Computed values

[GW (G0W0@r2SCAN)] Ga₂Se₂S (space group Cm): calculated band gap = 2.05 eV